Q: What does vdW-DF-cx give for AlGeSe in R-3m?
A: The computed difference between the minimum direct gap and the fundamental band gap of the freestanding monolayer is 0.00 eV, the depth of the highest occupied state below the vacuum level in an isolated layer is 4.53 eV, the work function difference ΔΦ between the two faces of a free-standing layer is 0.00 eV, the computed band gap increase from bulk to freestanding monolayer is 0.19 eV and the total magnetic moment per area of an isolated single layer is 0 μB per nm².

Task: estimate the r²SCAN+D4 result for Cl1 Ge2 in P-3m1.
Answer: computed difference between the minimum direct gap and the fundamental band gap of the freestanding monolayer 0.00 eV, depth of the highest occupied state below the vacuum level in an isolated layer 6.15 eV, work function difference ΔΦ between the two faces of a free-standing layer 0.00 eV, computed band gap increase from bulk to freestanding monolayer 0.02 eV and total magnetic moment per area of an isolated single layer 0 μB per nm²

Task: estimate the r²SCAN+rVV10 result for I1 Sb1 Se1 in C2/m.
Answer: computed difference between the minimum direct gap and the fundamental band gap of the freestanding monolayer 0.15 eV, depth of the highest occupied state below the vacuum level in an isolated layer 5.91 eV, work function difference ΔΦ between the two faces of a free-standing layer 0.00 eV, computed band gap increase from bulk to freestanding monolayer 0.31 eV and total magnetic moment per area of an isolated single layer 0 μB per nm²

Task: estimate the r²SCAN+D4 result for Br1 Hg2 in C2/m.
Answer: computed difference between the minimum direct gap and the fundamental band gap of the freestanding monolayer 0.40 eV, depth of the highest occupied state below the vacuum level in an isolated layer 6.10 eV, work function difference ΔΦ between the two faces of a free-standing layer 0.00 eV, computed band gap increase from bulk to freestanding monolayer 1.28 eV and total magnetic moment per area of an isolated single layer 0 μB per nm²